When an isolated pair of neutral S and Ni atoms (lowest electronic state found, head-on collision, by centre-of-mass energy) is calculated with scalar-relativistic Hartree-Fock (remark: not checked against measurements), the distance of closest approach r<sub>0</sub> at E = 1000 eV is 0.4747 angstrom and the distance of closest approach r<sub>0</sub> at E = 3000 eV is 0.3188 angstrom.

We ran scalar-relativistic r2SCAN on an isolated pair of neutral K and Ca atoms (lowest electronic state found, head-on collision, by centre-of-mass energy) (remark: not checked against measurements) and found that its distance of closest approach r<sub>0</sub> at E = 1000 eV is 0.4735 angstrom and its distance of closest approach r<sub>0</sub> at E = 3000 eV is 0.3079 angstrom.

When an isolated neutral La–W atom pair (lowest electronic state found, head-on collision, by centre-of-mass energy) is calculated with scalar-relativistic Hartree-Fock (remark: not checked against measurements), the distance of closest approach r<sub>0</sub> at E = 1000 eV is 0.761 angstrom and the distance of closest approach r<sub>0</sub> at E = 3000 eV is 0.561 angstrom.

When an isolated pair of neutral Ne and Cd atoms (lowest electronic state found, head-on collision, by centre-of-mass energy) is calculated with scalar-relativistic ωB97M-V (remark: not checked against measurements), the distance of closest approach r<sub>0</sub> at E = 1 eV is 2.120 angstrom, the distance of closest approach r<sub>0</sub> at E = 3 eV is 1.802 angstrom, the distance of closest approach r<sub>0</sub> at E = 10 eV is 1.494 angstrom, the distance of closest approach r<sub>0</sub> at E = 30 eV is 1.240 angstrom, the distance of closest approach r<sub>0</sub> at E = 100 eV is 0.964 angstrom and the distance of closest approach r<sub>0</sub> at E = 300 eV is 0.714 angstrom.

We ran scalar-relativistic PBE0 on an isolated pair of neutral P and Os atoms (lowest electronic state found, head-on collision, by centre-of-mass energy) (remark: not checked against measurements; lacks spin-orbit coupling, which matters here) and found that its distance of closest approach r<sub>0</sub> at E = 1 eV is 1.622 angstrom, its distance of closest approach r<sub>0</sub> at E = 3 eV is 1.571 angstrom, its distance of closest approach r<sub>0</sub> at E = 10 eV is 1.455 angstrom, its distance of closest approach r<sub>0</sub> at E = 30 eV is 1.280 angstrom, its distance of closest approach r<sub>0</sub> at E = 100 eV is 1.038 angstrom and its distance of closest approach r<sub>0</sub> at E = 300 eV is 0.811 angstrom.

We ran scalar-relativistic PBE0 on an isolated neutral Li–As atom pair (lowest electronic state found, head-on collision, by centre-of-mass energy) (remark: not checked against measurements) and found that its distance of closest approach r<sub>0</sub> at E = 1 eV is 1.685 angstrom, its distance of closest approach r<sub>0</sub> at E = 3 eV is 1.521 angstrom, its distance of closest approach r<sub>0</sub> at E = 10 eV is 1.208 angstrom, its distance of closest approach r<sub>0</sub> at E = 30 eV is 0.915 angstrom, its distance of closest approach r<sub>0</sub> at E = 100 eV is 0.659 angstrom and its distance of closest approach r<sub>0</sub> at E = 300 eV is 0.4579 angstrom.

When an isolated neutral H–Ir atom pair (lowest electronic state found, head-on collision, by centre-of-mass energy) is calculated with scalar-relativistic LDA (remark: not checked against measurements), the distance of closest approach r<sub>0</sub> at E = 300 eV is 0.3728 angstrom, the distance of closest approach r<sub>0</sub> at E = 1000 eV is 0.2244 angstrom and the distance of closest approach r<sub>0</sub> at E = 3000 eV is 0.1307 angstrom.

We ran scalar-relativistic CCSD(T) on an isolated pair of neutral Cr and Rb atoms (lowest electronic state found, head-on collision, by centre-of-mass energy) (remark: not checked against measurements) and found that its distance of closest approach r<sub>0</sub> at E = 3 eV is 1.959 angstrom, its distance of closest approach r<sub>0</sub> at E = 10 eV is 1.637 angstrom, its distance of closest approach r<sub>0</sub> at E = 30 eV is 1.353 angstrom, its distance of closest approach r<sub>0</sub> at E = 300 eV is 0.809 angstrom, its distance of closest approach r<sub>0</sub> at E = 1000 eV is 0.570 angstrom and its distance of closest approach r<sub>0</sub> at E = 3000 eV is 0.3931 angstrom.

When an isolated neutral H–Ru atom pair (lowest electronic state found, head-on collision, by centre-of-mass energy) is calculated with scalar-relativistic r2SCAN (remark: not checked against measurements), the distance of closest approach r<sub>0</sub> at E = 1 eV is 1.109 angstrom, the distance of closest approach r<sub>0</sub> at E = 3 eV is 1.037 angstrom, the distance of closest approach r<sub>0</sub> at E = 10 eV is 0.892 angstrom, the distance of closest approach r<sub>0</sub> at E = 30 eV is 0.714 angstrom, the distance of closest approach r<sub>0</sub> at E = 100 eV is 0.513 angstrom and the distance of closest approach r<sub>0</sub> at E = 300 eV is 0.3424 angstrom.

We ran scalar-relativistic CCSD(T) on an isolated neutral Ne–Se atom pair (lowest electronic state found, head-on collision, by centre-of-mass energy) (remark: not checked against measurements) and found that its distance of closest approach r<sub>0</sub> at E = 1 eV is 2.156 angstrom, its distance of closest approach r<sub>0</sub> at E = 3 eV is 1.747 angstrom, its distance of closest approach r<sub>0</sub> at E = 10 eV is 1.372 angstrom, its distance of closest approach r<sub>0</sub> at E = 30 eV is 1.115 angstrom, its distance of closest approach r<sub>0</sub> at E = 100 eV is 0.870 angstrom and its distance of closest approach r<sub>0</sub> at E = 300 eV is 0.660 angstrom.

We ran scalar-relativistic PBE0 on an isolated pair of neutral Sn and Sb atoms (lowest electronic state found, head-on collision, by centre-of-mass energy) (remark: not checked against measurements) and found that its distance of closest approach r<sub>0</sub> at E = 1000 eV is 0.732 angstrom and its distance of closest approach r<sub>0</sub> at E = 3000 eV is 0.529 angstrom.

When an isolated neutral H–Cd atom pair (lowest electronic state found, head-on collision, by centre-of-mass energy) is calculated with scalar-relativistic LDA (remark: not checked against measurements), the distance of closest approach r<sub>0</sub> at E = 1000 eV is 0.1969 angstrom and the distance of closest approach r<sub>0</sub> at E = 3000 eV is 0.1056 angstrom.

We ran scalar-relativistic PBE0 on an isolated neutral Sb–Te atom pair (lowest electronic state found, head-on collision, by centre-of-mass energy) (remark: not checked against measurements) and found that its distance of closest approach r<sub>0</sub> at E = 1000 eV is 0.740 angstrom and its distance of closest approach r<sub>0</sub> at E = 3000 eV is 0.532 angstrom.

We ran scalar-relativistic Hartree-Fock on an isolated neutral N–Cs atom pair (lowest electronic state found, head-on collision, by centre-of-mass energy) (remark: not checked against measurements) and found that its distance of closest approach r<sub>0</sub> at E = 3 eV is 1.908 angstrom, its distance of closest approach r<sub>0</sub> at E = 10 eV is 1.457 angstrom, its distance of closest approach r<sub>0</sub> at E = 30 eV is 1.194 angstrom, its distance of closest approach r<sub>0</sub> at E = 100 eV is 0.936 angstrom, its distance of closest approach r<sub>0</sub> at E = 300 eV is 0.688 angstrom and its distance of closest approach r<sub>0</sub> at E = 1000 eV is 0.4619 angstrom.

We ran scalar-relativistic LDA on an isolated pair of neutral Cr and Se atoms (lowest electronic state found, head-on collision, by centre-of-mass energy) (remark: not checked against measurements) and found that its distance of closest approach r<sub>0</sub> at E = 1 eV is 1.655 angstrom, its distance of closest approach r<sub>0</sub> at E = 3 eV is 1.593 angstrom, its distance of closest approach r<sub>0</sub> at E = 10 eV is 1.453 angstrom, its distance of closest approach r<sub>0</sub> at E = 30 eV is 1.263 angstrom, its distance of closest approach r<sub>0</sub> at E = 100 eV is 1.011 angstrom and its distance of closest approach r<sub>0</sub> at E = 300 eV is 0.783 angstrom.

When an isolated neutral Ru–La atom pair (lowest electronic state found, head-on collision, by centre-of-mass energy) is calculated with scalar-relativistic CCSD(T) (remark: not checked against measurements), the distance of closest approach r<sub>0</sub> at E = 10 eV is 1.559 angstrom, the distance of closest approach r<sub>0</sub> at E = 30 eV is 1.407 angstrom, the distance of closest approach r<sub>0</sub> at E = 100 eV is 1.188 angstrom, the distance of closest approach r<sub>0</sub> at E = 300 eV is 0.968 angstrom and the distance of closest approach r<sub>0</sub> at E = 1000 eV is 0.717 angstrom.